Computed values

crystal  space group  case  theory  result  observed
CsMnSb2 (cesium manganese antimonide)  No. 139  -  r2SCAN  volumetric mass density 5.08 g/cc; formation energy ΔE_cp relative to the most competing phases 49 meV per atom; cohesive energy 2.63 eV per atom; density of states at the Fermi level 0.40 per eV per atom  -
ordered Cs0.5K0.5VCl3  No. 187  -  r2SCAN+rVV10  volumetric mass density 3.19 g/cc; formation energy ΔE_cp relative to the most competing phases 5 meV per atom; cohesive energy 3.99 eV per atom  -
δ-Ni2Al3  P-3m1  -  r2SCAN  volumetric mass density 4.87 g/cc; formation energy ΔE_cp relative to the most competing phases -25 meV per atom; cohesive energy 4.66 eV per atom; density of states at the Fermi level 0.23 per eV per atom  density 4.76 g/cm³ (hexagonal)
BaGe2Br6  R3  -  vdW-DF-cx  volumetric mass density 4.09 g/cc; formation energy ΔE_cp relative to the most competing phases 79 meV per atom  -
Ti6SnBi intermetallic  No. 200  no spin  PBE  volumetric mass density 6.94 g/cc; cohesive energy 4.88 eV per atom; density of states at the Fermi level 1.91 per eV per atom  -
ordered Hf0.5Zr0.5Zn3  No. 225  -  r2SCAN  volumetric mass density 8.49 g/cc; formation energy ΔE_cp relative to the most competing phases 37 meV per atom; cohesive energy 2.86 eV per atom; density of states at the Fermi level 0.59 per eV per atom  -
ordered Sn2GeSb0.5As1.5  No. 156  -  r2SCAN  volumetric mass density 5.44 g/cc; formation energy ΔE_cp relative to the most competing phases 38 meV per atom; cohesive energy 3.20 eV per atom; density of states at the Fermi level 0.022 per eV per atom  -
NbTeSCl2  Cm  -  r2SCAN+rVV10  volumetric mass density 4.41 g/cc; formation energy ΔE_cp relative to the most competing phases 86 meV per atom; cohesive energy 4.09 eV per atom  -
Li8IrO6 (lithium iridium oxide)  No. 148  -  r2SCAN  volumetric mass density 4.57 g/cc; formation energy ΔE_cp relative to the most competing phases 13 meV per atom; cohesive energy 4.26 eV per atom  -
Ba2GeS4  No. 62  -  r2SCAN+rVV10  volumetric mass density 4.20 g/cc; formation energy ΔE_cp relative to the most competing phases 15 meV per atom; cohesive energy 4.70 eV per atom  density 4.185 g/cm³ (orthorhombic, calculated from X-ray cell)
Mn6ZnBi6 intermetallic  No. 189  -  r2SCAN  volumetric mass density 8.94 g/cc; formation energy ΔE_cp relative to the most competing phases 90 meV per atom; cohesive energy 2.62 eV per atom; density of states at the Fermi level 0.40 per eV per atom  -
MnOF  No. 31  -  r2SCAN+rVV10  volumetric mass density 4.63 g/cc; cohesive energy 4.81 eV per atom  -